Calculated properties

B3LYP-D4/C-PCM with no outer waters predicts that [Zr(C2H3O2)(OH)4(H2O)]- in aqueous media (distorted octahedral, singlet, ligand bound by 1 carboxyl O; ligand, in any protonation state: acetate) has a bond distance between the zirconium centre and the carboxyl O donor atom of 2.237 Å, a length of the shortest Zr–OH bond of 2.031 Å, a longest Zr–OH bond length of 2.059 Å and a zirconium–water bond length of 2.384 Å.